Calculated properties

Q: What does r²SCAN+D3(BJ) give for 2H-tin(IV) sulfide in P-3m1 ([11-20]–[1-100] shear strain: +3%)?
A: The strain energy is 3.231 meV atom⁻¹ and the shear stress component is 1.509 GPa.

Task: estimate the GFN1-xTB (tight binding) result for Ti4AlN3 in P63/mmc (+3% biaxial strain in the (0001) plane, other dimensions held).
Answer: strain energy 24.96 meV atom⁻¹ and mean biaxial stress (tension positive) 11.98 GPa

Q: What does MACE-MPA-0 (machine-learned potential) give for 2H-zinc(II) sulfide (under biaxial strain of -2.4% in the (0001) plane)?
A: The strain energy is 11.30 meV atom⁻¹ and the mean biaxial stress (tension positive) is -3.876 GPa.

Q: What does PW91 give for orthorhombic In3NAs2 in Imm2 (under biaxial strain of +3% in the (001) plane)?
A: The strain energy is 9.858 meV atom⁻¹ and the mean biaxial stress (tension positive) is 2.157 GPa.

Task: estimate the DFT (PBEsol) result for hexagonal MgZnNF in P-6m2 (under biaxial strain of -2% in the (0001) plane).
Answer: strain energy 9.145 meV atom⁻¹ and mean biaxial stress (tension positive) -6.188 GPa

Task: estimate the DFT-LDA result for PbSnSeTe in R3m (-3.6% biaxial strain in the (0001) plane).
Answer: strain energy 19.23 meV atom⁻¹ and mean biaxial stress (tension positive) -2.950 GPa

Q: What does PET-OMAD-S (machine-learned potential) give for monoclinic Y3In3AlGaN8 in Cm (+1.2% strain applied along the [001] axis)?
A: The strain energy is 0.821 meV atom⁻¹ and the uniaxial normal stress (compression negative) is 1.815 GPa.

Q: What does DFT (PBE) give for Ni2AlSb in P4mm (+1.5% biaxial strain in the (100) plane) (remark: doubtful)?
A: The strain energy is 2.640 meV atom⁻¹.

Task: estimate the DFT (PBE) result for trigonal CdHgTe2 in P3m1 ([11-20]–[1-100] shear strain: +1.8%).
Answer: strain energy 0.365 meV atom⁻¹ and shear stress component 0.199 GPa

Task: estimate the DFT-LDA result for wurtzite indium(III) antimonide (under biaxial strain of -1.5% in the (0001) plane).
Answer: strain energy 4.793 meV atom⁻¹ and mean biaxial stress (tension positive) -1.544 GPa

Task: estimate the DFT (PBEsol) result for Mg2Zn3O5 in Imm2 (+1.2% biaxial strain in the (010) plane).
Answer: strain energy 2.245 meV atom⁻¹ and mean biaxial stress (tension positive) 2.679 GPa

Task: estimate the CHGNet 0.3.0 (machine-learned potential) result for trigonal Cd2AsCl in P3m1 (under biaxial strain of -3.6% in the (0001) plane).
Answer: strain energy 7.909 meV atom⁻¹ and mean biaxial stress (tension positive) -0.710 GPa

Q: What does DFT (PBEsol) give for orthorhombic HfVO4 in Cmmm (+1.6% uniaxial deformation along [100], cell otherwise fixed) (remark: doubtful)?
A: The strain energy is 3.697 meV atom⁻¹.

Task: estimate the DFT-LDA result for a 2D slab of GeBiSbS4 (in-plane ε_xx = ε_yy = +3.2%).
Answer: strain energy 13.10 meV atom⁻¹ and average in-plane stress (tensile positive) 3.727 N/m

Task: estimate the PET-OMat-S (machine-learned potential) result for WRuN in P4/nmm (+2.4% uniaxial strain along [100], other dimensions held).
Answer: strain energy 11.99 meV atom⁻¹ and uniaxial normal stress (compression negative) 12.97 GPa

Q: What does GFN1-xTB (tight binding) give for Sn2GeSi5 in Cm (+2.4% uniaxial strain along [001])?
A: The strain energy is 2.819 meV atom⁻¹ and the uniaxial normal stress (compression negative) is 1.608 GPa.

Q: What does PET-OMat-S (machine-learned potential) give for orthorhombic In2GaAlAs2P2 in Pmm2 ([100]–[010] shear strain: +4.5%)?
A: The strain energy is 3.632 meV atom⁻¹ and the shear stress component is 1.028 GPa.

Task: estimate the GFN1-xTB (tight binding) result for monoclinic GeSi3 in C2/m (+1.5% uniaxial deformation along [100], cell otherwise fixed).
Answer: strain energy 2.339 meV atom⁻¹ and uniaxial normal stress (compression negative) 2.188 GPa

Q: What does DFT (PBEsol) give for monoclinic Bi4PO4I in C2/m (+2% (010) biaxial strain, out-of-plane dimension fixed)?
A: The strain energy is 5.580 meV atom⁻¹ and the mean biaxial stress (tension positive) is 2.307 GPa.

Q: What does SevenNet-0 (machine-learned potential) give for Cd4S2SeTe in Cm (+1.5% uniaxial strain along [010])?
A: The strain energy is 0.670 meV atom⁻¹ and the uniaxial normal stress (compression negative) is 0.483 GPa.

Task: estimate the EAM (force field) result for orthorhombic TiW in Cmmm (under biaxial strain of +0.8% in the (010) plane).
Answer: strain energy 2.423 meV atom⁻¹ and mean biaxial stress (tension positive) 2.855 GPa

Task: estimate the PET-OMat-S (machine-learned potential) result for GeSi2N4 in Cc (-1.5% biaxial strain in the (001) plane).
Answer: strain energy 7.213 meV atom⁻¹ and mean biaxial stress (tension positive) -7.642 GPa

Task: estimate the CHGNet 0.3.0 (machine-learned potential) result for a sheet of Bi2Se2Te (+0.8% biaxial strain in its plane).
Answer: strain energy 0.184 meV atom⁻¹ and average in-plane stress (tensile positive) 0.095 N/m

Q: What does DFT-LDA give for a sheet of Mo2SSe3 (+2.25% biaxial strain in its plane)?
A: The strain energy is 14.22 meV atom⁻¹ and the average in-plane stress (tensile positive) is 3.231 N/m.